Relaxed structures from a DFT study of an α-In2Se3-type monolayer of AlGaSe3 (Se-Al-Se-Ga-Se from the bottom)

They can include metastable forms, forms that only their symmetry keeps from distorting, and reference structures, such as a clean host or a free molecule. Many lattices were held, and may come from another functional.

A free-standing sheet (1 Al, 1 Ga and 3 Se atoms), relaxed in r2SCAN+rVV10 with the lattice free:
5
Lattice="3.267 -1.8862 0 3.267 1.8862 0 0 0 21" pbc="T T F"
Se 0 0 7.37
Al 2.178 0 8.474
Se 2.178 0 10.774
Ga 4.356 0 12.401
Se 0 0 13.629

A free-standing sheet (1 Al, 1 Ga and 3 Se atoms), relaxed in r2SCAN+rVV10:
5
Lattice="3.267 -1.8862 0 3.267 1.8862 0 0 0 21" pbc="T T F"
Se 5.227 0 7.558
Al 0.871 0 8.732
Se 3.049 0 10.463
Ga 5.227 0 12.272
Se 0.871 0 13.476

A free-standing sheet (1 Al, 1 Ga and 3 Se atoms), relaxed in r2SCAN+rVV10:
5
Lattice="3.267 -1.8862 0 3.267 1.8862 0 0 0 21" pbc="T T F"
Se 0.044 0.017 7.376
Al 2.222 0.017 8.48
Se 2.176 -0.002 10.78
Ga 4.312 -0.016 12.408
Se 6.493 -0.015 13.636

A free-standing sheet (1 Al, 1 Ga and 3 Se atoms), relaxed in r2SCAN+rVV10:
5
Lattice="3.267 -1.8862 0 3.267 1.8862 0 0 0 21" pbc="T T F"
Se 4.792 0.754 7.398
Al 3.703 -1.132 8.603
Se 2.613 0.754 10.155
Ga 2.614 0.755 12.482
Se 4.791 0.755 13.615

A free-standing sheet (1 Al, 1 Ga and 3 Se atoms), relaxed in r2SCAN+rVV10:
5
Lattice="3.267 -1.8862 0 3.267 1.8862 0 0 0 21" pbc="T T F"
Se 5.399 0 7.492
Al 1.046 0 8.638
Se 2.567 0 10.513
Ga 5.338 0 12.319
Se 0.896 0 13.538

A free-standing sheet (1 Al, 1 Ga and 3 Se atoms), relaxed in r2SCAN+rVV10:
5
Lattice="3.267 -1.8862 0 3.267 1.8862 0 0 0 21" pbc="T T F"
Se 2.614 0 7.373
Al 4.792 0 8.474
Se 4.792 0 10.772
Ga 2.614 0 12.403
Se 0.436 0 13.628

A free-standing sheet (1 Al, 1 Ga and 3 Se atoms), relaxed in r2SCAN+rVV10 with the lattice free:
5
Lattice="3.1901 -1.8418 0 3.1901 1.8418 0 0 0 21" pbc="T T F"
Se 5.104 0 7.516
Al 0.851 0 8.726
Se 2.977 0 10.465
Ga 5.104 0 12.277
Se 0.851 0 13.516

A free-standing sheet (1 Al, 1 Ga and 3 Se atoms), relaxed in r2SCAN+rVV10 with the lattice free:
5
Lattice="3.2581 -1.8349 0 3.2581 1.8349 0 0 0 21" pbc="T T F"
Se 5.265 0 7.492
Al 0.912 0 8.678
Se 2.605 0 10.472
Ga 5.43 0 12.314
Se 0.992 0 13.545

A free-standing sheet (1 Al, 1 Ga and 3 Se atoms), relaxed in r2SCAN+rVV10 with the lattice free:
5
Lattice="3.2685 -1.8871 0 3.2685 1.8871 0 0 0 21" pbc="T T F"
Se 2.615 0 7.374
Al 4.794 0 8.474
Se 4.794 0 10.773
Ga 2.615 0 12.403
Se 0.436 0 13.627

A free-standing sheet (1 Al, 1 Ga and 3 Se atoms), relaxed in r2SCAN+rVV10 with the lattice free:
5
Lattice="3.2505 -1.8767 0 3.2505 1.8767 0 0 0 21" pbc="T T F"
Se 4.767 0.751 7.409
Al 3.684 -1.126 8.62
Se 2.6 0.751 10.176
Ga 2.6 0.751 12.502
Se 4.767 0.751 13.643

A free-standing sheet (1 Al, 1 Ga and 3 Se atoms), relaxed in r2SCAN+rVV10 while held at one point of the path of reversal:
5
Lattice="3.267 -1.8862 0 3.267 1.8862 0 0 0 21" pbc="T T F"
Se 5.227 0 7.55
Al 0.871 0 8.722
Se 3.049 0 10.496
Ga 5.227 0 12.263
Se 0.871 0 13.469

A free-standing sheet (1 Al, 1 Ga and 3 Se atoms), relaxed in r2SCAN+rVV10 while held at one point of the path of reversal:
5
Lattice="3.267 -1.8862 0 3.267 1.8862 0 0 0 21" pbc="T T F"
Se 2.535 -1.204 7.313
Al 1.431 0.707 8.435
Se 2.348 0.171 10.488
Ga 5.006 -0.763 12.543
Se 3.926 1.09 13.698

A free-standing sheet (1 Al, 1 Ga and 3 Se atoms), relaxed in r2SCAN+rVV10 while held at one point of the path of reversal:
5
Lattice="3.267 -1.8862 0 3.267 1.8862 0 0 0 21" pbc="T T F"
Se 5.421 0.08 7.467
Al 1.071 -0.001 8.653
Se 2.748 0.414 10.453
Ga 5.178 -0.247 12.37
Se 0.827 -0.247 13.543

A free-standing sheet (1 Al, 1 Ga and 3 Se atoms), relaxed in r2SCAN with the lattice free:
5
Lattice="3.2797 -1.8935 0 3.2797 1.8935 0 0 0 21" pbc="T T F"
Se 0 0 7.412
Al 2.186 0 8.509
Se 2.186 0 10.811
Ga 4.373 0 12.441
Se 0 0 13.664

A free-standing sheet (1 Al, 1 Ga and 3 Se atoms), relaxed in r2SCAN:
5
Lattice="3.2797 -1.8935 0 3.2797 1.8935 0 0 0 21" pbc="T T F"
Se 5.248 0 7.56
Al 0.875 0 8.728
Se 3.061 0 10.461
Ga 5.248 0 12.276
Se 0.875 0 13.475

A free-standing sheet (1 Al, 1 Ga and 3 Se atoms), relaxed in r2SCAN:
5
Lattice="3.2797 -1.8935 0 3.2797 1.8935 0 0 0 21" pbc="T T F"
Se 4.811 0.758 7.401
Al 3.717 -1.136 8.601
Se 2.624 0.757 10.153
Ga 2.623 0.758 12.484
Se 4.81 0.757 13.612

A free-standing sheet (1 Al, 1 Ga and 3 Se atoms), relaxed in r2SCAN:
5
Lattice="3.2797 -1.8935 0 3.2797 1.8935 0 0 0 21" pbc="T T F"
Se 6.558 0 7.344
Al 2.185 0 8.442
Se 2.186 0 10.743
Ga 4.375 0 12.373
Se 0.002 0 13.597

A free-standing sheet (1 Al, 1 Ga and 3 Se atoms), relaxed in r2SCAN:
5
Lattice="3.2797 -1.8935 0 3.2797 1.8935 0 0 0 21" pbc="T T F"
Se 2.624 0 7.376
Al 4.81 0 8.47
Se 4.81 0 10.771
Ga 2.624 0 12.405
Se 0.437 0 13.625

A free-standing sheet (1 Al, 1 Ga and 3 Se atoms), relaxed in r2SCAN with the lattice free:
5
Lattice="3.2008 -1.848 0 3.2008 1.848 0 0 0 21" pbc="T T F"
Se 5.121 0 7.517
Al 0.854 0 8.722
Se 2.987 0 10.463
Ga 5.121 0 12.282
Se 0.854 0 13.516

A free-standing sheet (1 Al, 1 Ga and 3 Se atoms), relaxed in r2SCAN with the lattice free:
5
Lattice="3.2709 -1.8444 0 3.2709 1.8444 0 0 0 21" pbc="T T F"
Se 5.328 0 7.486
Al 0.958 0 8.661
Se 2.595 0 10.483
Ga 5.42 0 12.322
Se 0.964 0 13.548

A free-standing sheet (1 Al, 1 Ga and 3 Se atoms), relaxed in r2SCAN with the lattice free:
5
Lattice="3.2813 -1.8945 0 3.2813 1.8945 0 0 0 21" pbc="T T F"
Se 2.625 0 7.377
Al 4.813 0 8.47
Se 4.813 0 10.771
Ga 2.625 0 12.405
Se 0.438 0 13.624

A free-standing sheet (1 Al, 1 Ga and 3 Se atoms), relaxed in r2SCAN with the lattice free:
5
Lattice="3.2628 -1.8838 0 3.2628 1.8838 0 0 0 21" pbc="T T F"
Se 4.786 0.754 7.413
Al 3.698 -1.13 8.619
Se 2.61 0.754 10.175
Ga 2.61 0.754 12.505
Se 4.786 0.754 13.641

A free-standing sheet (1 Al, 1 Ga and 3 Se atoms), relaxed in r2SCAN while held at one point of the path of reversal:
5
Lattice="3.2797 -1.8935 0 3.2797 1.8935 0 0 0 21" pbc="T T F"
Se 5.248 0 7.552
Al 0.875 0 8.717
Se 3.061 0 10.496
Ga 5.248 0 12.267
Se 0.875 0 13.468

A free-standing sheet (1 Al, 1 Ga and 3 Se atoms), relaxed in r2SCAN while held at one point of the path of reversal:
5
Lattice="3.2797 -1.8935 0 3.2797 1.8935 0 0 0 21" pbc="T T F"
Se 2.589 -1.148 7.3
Al 1.48 0.773 8.415
Se 2.311 0.169 10.481
Ga 5.003 -0.828 12.563
Se 3.922 1.033 13.71

A free-standing sheet (1 Al, 1 Ga and 3 Se atoms), relaxed in PBEsol with the lattice free:
5
Lattice="3.2592 -1.8817 0 3.2592 1.8817 0 0 0 21" pbc="T T F"
Se 0 0 7.386
Al 2.173 0 8.515
Se 2.173 0 10.829
Ga 4.346 0 12.434
Se 0 0 13.673

A free-standing sheet (1 Al, 1 Ga and 3 Se atoms), relaxed in PBEsol:
5
Lattice="3.2592 -1.8817 0 3.2592 1.8817 0 0 0 21" pbc="T T F"
Se 5.215 0 7.557
Al 0.869 0 8.75
Se 3.042 0 10.461
Ga 5.215 0 12.259
Se 0.869 0 13.473

A free-standing sheet (1 Al, 1 Ga and 3 Se atoms), relaxed in PBEsol:
5
Lattice="3.2592 -1.8817 0 3.2592 1.8817 0 0 0 21" pbc="T T F"
Se 6.516 0.001 7.362
Al 2.17 0.001 8.492
Se 2.174 -0.001 10.806
Ga 4.348 -0.001 12.41
Se 0.002 0 13.65

A free-standing sheet (1 Al, 1 Ga and 3 Se atoms), relaxed in PBEsol:
5
Lattice="3.2592 -1.8817 0 3.2592 1.8817 0 0 0 21" pbc="T T F"
Se 4.781 0.752 7.388
Al 3.693 -1.13 8.611
Se 2.607 0.752 10.14
Ga 2.607 0.754 12.477
Se 4.78 0.753 13.624

A free-standing sheet (1 Al, 1 Ga and 3 Se atoms), relaxed in PBEsol:
5
Lattice="3.2592 -1.8817 0 3.2592 1.8817 0 0 0 21" pbc="T T F"
Se 5.255 0 7.522
Al 0.908 0 8.702
Se 2.638 0 10.469
Ga 5.416 0 12.291
Se 0.992 0 13.516

A free-standing sheet (1 Al, 1 Ga and 3 Se atoms), relaxed in PBEsol:
5
Lattice="3.2592 -1.8817 0 3.2592 1.8817 0 0 0 21" pbc="T T F"
Se 2.607 0 7.36
Al 4.78 0 8.486
Se 4.78 0 10.798
Ga 2.607 0 12.406
Se 0.435 0 13.641

A free-standing sheet (1 Al, 1 Ga and 3 Se atoms), relaxed in PBEsol with the lattice free:
5
Lattice="3.1813 -1.8367 0 3.1813 1.8367 0 0 0 21" pbc="T T F"
Se 5.09 0 7.511
Al 0.848 0 8.741
Se 2.969 0 10.464
Ga 5.09 0 12.266
Se 0.848 0 13.518

A free-standing sheet (1 Al, 1 Ga and 3 Se atoms), relaxed in PBEsol with the lattice free:
5
Lattice="3.2501 -1.8245 0 3.2501 1.8245 0 0 0 21" pbc="T T F"
Se 5.195 0 7.497
Al 0.845 0 8.711
Se 2.641 0 10.452
Ga 5.454 0 12.3
Se 1.032 0 13.54

A free-standing sheet (1 Al, 1 Ga and 3 Se atoms), relaxed in PBEsol with the lattice free:
5
Lattice="3.262 -1.8833 0 3.262 1.8833 0 0 0 21" pbc="T T F"
Se 2.61 0 7.361
Al 4.784 0 8.486
Se 4.784 0 10.798
Ga 2.61 0 12.406
Se 0.435 0 13.64

A free-standing sheet (1 Al, 1 Ga and 3 Se atoms), relaxed in PBEsol with the lattice free:
5
Lattice="3.2451 -1.8736 0 3.2451 1.8736 0 0 0 21" pbc="T T F"
Se 4.759 0.749 7.394
Al 3.678 -1.124 8.623
Se 2.596 0.749 10.155
Ga 2.596 0.749 12.491
Se 4.759 0.749 13.646

A free-standing sheet (1 Al, 1 Ga and 3 Se atoms), relaxed in PBEsol while held at one point of the path of reversal:
5
Lattice="3.2592 -1.8817 0 3.2592 1.8817 0 0 0 21" pbc="T T F"
Se 5.215 0 7.548
Al 0.869 0 8.74
Se 3.042 0 10.498
Ga 5.215 0 12.249
Se 0.869 0 13.465

A free-standing sheet (1 Al, 1 Ga and 3 Se atoms), relaxed in PBEsol while held at one point of the path of reversal:
5
Lattice="3.2592 -1.8817 0 3.2592 1.8817 0 0 0 21" pbc="T T F"
Se 5.347 0.015 7.493
Al 1.019 -0.052 8.699
Se 2.826 0.386 10.459
Ga 5.174 -0.176 12.325
Se 0.844 -0.173 13.517

A free-standing sheet (1 Al, 1 Ga and 3 Se atoms), relaxed in LDA with the lattice free:
5
Lattice="3.2321 -1.866 0 3.2321 1.866 0 0 0 21" pbc="T T F"
Se 0 0 7.405
Al 2.155 0 8.528
Se 2.155 0 10.829
Ga 4.309 0 12.421
Se 0 0 13.653

A free-standing sheet (1 Al, 1 Ga and 3 Se atoms), relaxed in LDA:
5
Lattice="3.2321 -1.866 0 3.2321 1.866 0 0 0 21" pbc="T T F"
Se 5.171 0 7.575
Al 0.862 0 8.762
Se 3.017 0 10.464
Ga 5.171 0 12.246
Se 0.862 0 13.453

A free-standing sheet (1 Al, 1 Ga and 3 Se atoms), relaxed in LDA:
5
Lattice="3.2321 -1.866 0 3.2321 1.866 0 0 0 21" pbc="T T F"
Se 3.233 -1.862 7.382
Al 2.156 0.004 8.505
Se 2.155 -0.001 10.807
Ga 4.308 -0.004 12.398
Se 3.231 1.863 13.63

A free-standing sheet (1 Al, 1 Ga and 3 Se atoms), relaxed in LDA:
5
Lattice="3.2321 -1.866 0 3.2321 1.866 0 0 0 21" pbc="T T F"
Se 4.741 0.746 7.409
Al 3.663 -1.12 8.626
Se 2.585 0.746 10.147
Ga 2.586 0.747 12.467
Se 4.741 0.747 13.603

A free-standing sheet (1 Al, 1 Ga and 3 Se atoms), relaxed in LDA:
5
Lattice="3.2321 -1.866 0 3.2321 1.866 0 0 0 21" pbc="T T F"
Se 5.209 0 7.542
Al 0.898 0 8.715
Se 2.621 0 10.471
Ga 5.37 0 12.278
Se 0.985 0 13.494

A free-standing sheet (1 Al, 1 Ga and 3 Se atoms), relaxed in LDA:
5
Lattice="3.2321 -1.866 0 3.2321 1.866 0 0 0 21" pbc="T T F"
Se 2.586 0 7.38
Al 4.74 0 8.499
Se 4.74 0 10.798
Ga 2.586 0 12.394
Se 0.431 0 13.621

A free-standing sheet (1 Al, 1 Ga and 3 Se atoms), relaxed in LDA with the lattice free:
5
Lattice="3.1576 -1.823 0 3.1576 1.823 0 0 0 21" pbc="T T F"
Se 5.052 0 7.531
Al 0.842 0 8.754
Se 2.947 0 10.467
Ga 5.052 0 12.253
Se 0.842 0 13.495

A free-standing sheet (1 Al, 1 Ga and 3 Se atoms), relaxed in LDA with the lattice free:
5
Lattice="3.2256 -1.8104 0 3.2256 1.8104 0 0 0 21" pbc="T T F"
Se 5.155 0 7.517
Al 0.837 0 8.725
Se 2.625 0 10.454
Ga 5.412 0 12.286
Se 1.024 0 13.517

A free-standing sheet (1 Al, 1 Ga and 3 Se atoms), relaxed in LDA with the lattice free:
5
Lattice="3.2348 -1.8676 0 3.2348 1.8676 0 0 0 21" pbc="T T F"
Se 2.588 0 7.381
Al 4.744 0 8.499
Se 4.744 0 10.798
Ga 2.588 0 12.393
Se 0.431 0 13.62

A free-standing sheet (1 Al, 1 Ga and 3 Se atoms), relaxed in LDA with the lattice free:
5
Lattice="3.2188 -1.8584 0 3.2188 1.8584 0 0 0 21" pbc="T T F"
Se 4.721 0.743 7.413
Al 3.648 -1.115 8.635
Se 2.575 0.743 10.159
Ga 2.575 0.743 12.479
Se 4.721 0.743 13.622

A free-standing sheet (1 Al, 1 Ga and 3 Se atoms), relaxed in LDA while held at one point of the path of reversal:
5
Lattice="3.2321 -1.866 0 3.2321 1.866 0 0 0 21" pbc="T T F"
Se 5.171 0 7.567
Al 0.862 0 8.753
Se 3.017 0 10.498
Ga 5.171 0 12.237
Se 0.862 0 13.445

A free-standing sheet (1 Al, 1 Ga and 3 Se atoms), relaxed in LDA while held at one point of the path of reversal:
5
Lattice="3.2321 -1.866 0 3.2321 1.866 0 0 0 21" pbc="T T F"
Se 4.666 -0.705 7.409
Al 3.584 1.162 8.625
Se 2.553 -0.725 10.148
Ga 2.679 -0.799 12.465
Se 4.833 -0.799 13.602

A free-standing sheet (1 Al, 1 Ga and 3 Se atoms), relaxed in LDA while held at one point of the path of reversal:
5
Lattice="3.2321 -1.866 0 3.2321 1.866 0 0 0 21" pbc="T T F"
Se 5.294 0.006 7.516
Al 1.005 -0.058 8.716
Se 2.813 0.381 10.463
Ga 5.132 -0.167 12.31
Se 0.839 -0.162 13.494

A free-standing sheet (1 Al, 1 Ga and 3 Se atoms), loosely relaxed in r2SCAN+rVV10:
5
Lattice="3.267 -1.8862 0 3.267 1.8862 0 0 0 21" pbc="T T F"
Se 1.69 -0.749 7.405
Al 3.869 -0.749 8.606
Se 2.787 1.131 10.161
Ga 2.788 1.121 12.487
Se 3.875 -0.761 13.619

A free-standing sheet (4 Al, 4 Ga and 12 Se atoms), loosely relaxed in r2SCAN+rVV10:
20
Lattice="6.534 -3.7724 0 6.534 3.7724 0 0 0 21" pbc="T T F"
Se 11.735 0.144 7.307
Se 8.373 2.043 7.255
Se 8.239 -1.536 7.513
Se 5.086 0.277 7.581
Al 4.014 -1.774 8.294
Al 0.887 0.139 8.477
Al 3.911 2.228 8.668
Al 7.256 0.368 8.852
Se 9.639 0.532 10.15
Se 6.369 2.401 10.196
Se 2.736 0.866 10.328
Se 6.135 -1.243 10.563
Ga 4.253 -0.105 11.807
Ga 6.971 2.423 12.509
Ga 10.085 0.351 12.56
Ga 7.011 -1.356 12.803
Se 2.712 -1.306 13.385
Se 5.788 -3.315 13.645
Se 5.764 0.611 13.63
Se 9.143 -1.445 13.742
